DFT results

At the transition-state theory on rev-vdW-DF2//r2SCAN+rVV10 level, the reaction O-H* + HfCpCl3 → O-HfCl3* + CpH (HfCpCl3 = trichloro(cyclopentadienyl)hafnium) at a full inhibitor layer of (dimethylamino)trimethylsilane (bound by SiMe3(NMe2) + H* → SiC3H9* + C2H7N; 2.5 per nm²) on amorphous HfO2 with 6.7 OH per nm² (1.19 nm² cell, gas at 10 Pa) (remark: not checked against measurements; one patch of a glass that a learned potential made; with estimated vibrations) shows a log10 k_fwd (k_fwd in s⁻¹, adsorbed reactant) at 250 °C of -4.3.
At the transition-state theory on optB88-vdW//r2SCAN+rVV10 level, the reaction [C2H3O2]* + Ru(EtCp)(dmpd) → dmpd* + [C2H3O2]Ru(EtCp) (Ru(EtCp)(dmpd) = (2,4-dimethylpentadienyl)(ethylcyclopentadienyl)ruthenium) at a full inhibitor layer of acetic acid (bound by AcOH + OH* → C2H3O2* + H2O; 0.7 per nm²) on methylated amorphous SiO₂ as a model for SiOCH, with 2.8 Si–CH₃ nm⁻² and 1.4 OH nm⁻² (surface cell area 1.45 nm², p = 10 Pa) (remark: not checked against measurements; a higher saddle may lie on the way; from a constrained structure, not a true saddle; one patch of a glass that a learned potential made; the slab may have a lower form; with estimated vibrations) shows a log10 k_fwd (k_fwd in s⁻¹, adsorbed reactant) at 250 °C of -24.2.
According to transition-state theory on ωB97M-V//r2SCAN+rVV10, the reaction BuSH → SBu* + H* (by S-H scission, opening one of the surface's Si-Si bonds; BuSH = butanethiol) on Si(110), with one H on each top Si atom (1.25 nm² cell, gas at 10 Pa) (remark: r2SCAN+rVV10 missed its lab check on sticking probabilities) has a log10 k_fwd (k_fwd in s⁻¹, adsorbed reactant) at 250 °C of -5.4.
At the transition-state theory on optB88-vdW//r2SCAN+rVV10 level, the reaction [C2H5O]* + RuCp2 → C5H5* + [C2H5O]Ru(C5H5) (RuCp2 = bis(cyclopentadienyl)ruthenium) at a full inhibitor layer of ethanol (bound by EtOH → C2H5O* + ½ H2; 6.7 per nm²) on clean (100)-oriented TiN surface (surface cell area 1.78 nm², p = 10 Pa) (remark: not checked against measurements; from a constrained structure, not a true saddle; with estimated vibrations) shows a log10 k_fwd (k_fwd in s⁻¹, adsorbed reactant) at 250 °C of -54.1.
At the transition-state theory on rev-vdW-DF2//r2SCAN+rVV10 level, the reaction Hf(OtBu)4 → Hf(OtBu)3* + OtBu* (Hf(OtBu)4 = tetrakis(tert-butoxo)hafnium) on amorphous MoO₃ surface bearing 4.1 OH groups per square nanometer, a model of the native oxide on Mo metal (surface cell area 1.46 nm², p = 10 Pa) (remark: this method missed its lab check on sticking probabilities; from a constrained structure, not a true saddle; one patch of a glass that a learned potential made; with estimated vibrations) shows a log10 k_fwd (k_fwd in s⁻¹, adsorbed reactant) at 250 °C of 12.8.
At the transition-state theory on optB88-vdW//r2SCAN+rVV10 level, the reaction aniline → NHPh* + H* (by N-H scission) on amorphous Al₂O₃ surface with 7.2 F atoms per nm² (surface cell area 1.11 nm², p = 10 Pa) (remark: r2SCAN+rVV10 missed its lab check on sticking probabilities; includes a rearrangement of the surface; one patch of a glass that a learned potential made; the slab has a lower form; with estimated vibrations) shows a log10 k_fwd (k_fwd in s⁻¹, adsorbed reactant) at 250 °C of -4.3.
According to transition-state theory on optB88-vdW//r2SCAN+rVV10, the reaction Ru(tmm)(CO)3 → Ru(tmm)(CO)2* + CO* (Ru(tmm)(CO)3 = tricarbonyl(trimethylenemethane)ruthenium) at a full inhibitor layer of trimethoxy(propyl)silane (bound by Si(nPr)(OMe)3 → SiC6H15O3* + ½ H2; 1.9 per nm²) on bare Ru(0001) slab (surface cell area 1.57 nm², p = 10 Pa) (remark: not checked against measurements; from a constrained structure, not a true saddle; the inhibitors move aside, over an unknown barrier; the top may be a constrained point on the way into the layer; with estimated vibrations) has a log10 k_fwd (k_fwd in s⁻¹, adsorbed reactant) at 250 °C of 1.1.
At the transition-state theory on rev-vdW-DF2//r2SCAN+rVV10 level, the reaction [C2F3O2]* + Hf(NMe2)4 → NMe2* + [C2F3O2]Hf(NMe2)3 (Hf(NMe2)4 = tetrakis(dimethylamido)hafnium) at a full inhibitor layer of CF3COOH (bound by CF3COOH + NH2* → C2O2F3* + NH3; 3.4 per nm²), less one molecule per cell, on a-Si₃N₄ surface bearing 4.3 NH₂ groups and 4.3 NH groups per nm² (surface cell area 1.16 nm², p = 10 Pa) (remark: not checked against measurements; an unconfirmed saddle; its edge-sharing tetrahedra may be unusually reactive; one patch of a glass that a learned potential made; the slab has a lower form; with estimated vibrations) shows a log10 k_fwd (k_fwd in s⁻¹, adsorbed reactant) at 250 °C of -12.0.